First-principles data

According to HSE06 on r²SCAN geometries, a Zn atom (bonded to 5 O at 1.96 to 2.16 Å) in amorphous InGaZnO4 of low density (5.24 g/cm³) (defect-free, quenched sample 2) (remark: such values missed their lab check; a learned potential made the glass) has a ⁶⁷Zn quadrupole coupling constant (C_Q) of 12.5 MHz.